Task: estimate the hybrid DFT (HSE06) result for lead substituting for aluminum (Pb_Al) (site 5 of 6) in monoclinic GaAl6As7 (Cm) (1 out of 18).
Answer: calculated widest gap near the Fermi level 0.833 eV, calculated gap between filled and empty levels 0.000 eV and largest spin moment on one atom 0.105 μB

Q: What does DFT-PBEsol give for the (0 1 0) face of orthorhombic ZrTiSi4 (Amm2) (3.6 Å thick film)?
A: The density of states within about 0.2 eV of the Fermi level is 0.945 states/eV per atom.

Task: estimate the DFT-PBEsol result for cadmium substituting for indium (Cd_In) in triclinic InAlGa2As3Sb (P1) (1 out of 4).
Answer: lattice constant a 4.136 Å, lattice constant b 7.197 Å, lattice constant c 7.237 Å, mean distance from the doped site to its 4 nearest neighbours 2.615 Å and change in volume per atom -0.475 %

Task: estimate the DFT-PBEsol result for the (10-10) face of hcp scandium (8.6 Å thick film).
Answer: density of states within about 0.2 eV of the Fermi level 2.033 states/eV per atom

Q: What does DFT-PBE give for the (0001) face of corundum-type gallium oxide (11.2 Å thick film) (remark: doubtful: it includes the strain energy of another functional's geometry)?
A: The surface energy is 1.0 J/m².

Q: What does DFT-PBEsol give for monoclinic Tl3AsSeS2 (Cm)?
A: The volume is 26 Å³ per atom.

Q: What does DFT-PBEsol give for tetragonal MgIn3 (I4/mmm)?
A: The density of states within about 0.2 eV of the Fermi level is 0.436 states/eV per atom and the mean Fermi velocity is 12.16 10⁵ m/s.

Task: estimate the DFT (r2SCAN) result for the (100) surface of Ti2SiGe (C2/m) (8.7 Å film).
Answer: work function 3.7 eV

Q: What does DFT-PBE give for a 2D form of Zn4Pb3GeO8 (remark: doubtful: the cell and its end members may not have kept one structure)?
A: The energy of mixing from ZnPbO2 and ZnGeO2 as such sheets is -16.96 meV/atom.

Q: What does PBE+D3(BJ) give for triclinic HfZrBr7Cl (P1)?
A: The energy of formation is -1.7 eV per atom.

Task: estimate the DFT (LDA) result for the (1 0 1) face of rutile germanium dioxide (4.8 Å thick film).
Answer: surface energy 1.5 J/m²

Task: estimate the DFT (r2SCAN) result for a neutral vacant titanium site (Va_Ti) in orthorhombic ZrTiH2 (Pmmm) (32-atom supercell, referenced to the pure elements).
Answer: defect formation energy 2.8 eV